With hybrid DFT (HSE06), we obtain for substitutional vanadium on the aluminum site in corundum (Al₂O₃) (most stable geometry for each charge state) (remark: the supercell may bias an open shell's anisotropy; not checked against measurements) a linear strain dependence of the formation energy under in-plane biaxial tension on (001), defect charge -1, Fermi level pinned at the valence band edge of -275 meV/% and a strain derivative of the defect formation energy under uniaxial tension along [100], charge state -1, Fermi level at the VBM of -96 meV/%.